HSE run on V_O + 2 F near the a-Al₂O₃/a-InGaZn₄O₇ interface, in the amorphous InGaZn₄O₇, 2.2 Å away from interface 1 (remark: one site in one model; a lower structure may be missing; not checked against measurements) finished: binding energy (positive if bound) relative to 2 separate atoms of interstitial F 7.0 Å into the amorphous InGaZn₄O₇, Fermi level at the VBM of amorphous InGaZn₄O₇ = 1.79 eV, binding energy of 2 F atoms relative to separate interstitials 7.0 Å into amorphous InGaZn₄O₇ (positive if bound), Fermi level in the middle of the amorphous InGaZn₄O₇ band gap = 1.79 eV